Q: What does r2SCAN+rVV10 give for amorphous 70.1SiO2-26Y2O3-3.9B2O3 (mol%) (remark: a learned potential made the glass)?
A: The density is 3.567 g/cm³, the Young's modulus is 79.4 GPa, the mean coordination of the cations is 4.91, the mean bond length is 1.974 Å and the formation energy is -3.31 eV/atom.